Calculations on Al$_2$Ca$_3$P$_4$ in C2/c with r2SCAN+SOC yield a valence-band spin-splitting energy of 0.00 meV, a valence-band spin-splitting coefficient α of 0.00 eV Å, a spin-orbit-induced spin splitting in the conduction band of 0.00 meV and a SOC-induced spin-splitting parameter α (conduction band) of 0.00 eV Å.
Calculations on BaF$_8$H$_6$ in P$\bar{6}$2c with r²SCAN yield a formation energy relative to the convex hull of 0.0 meV/atom, a cohesive energy per atom of 3.76 eV per atom and a crystallographic density D$_x$ of 3.00 g cm⁻³.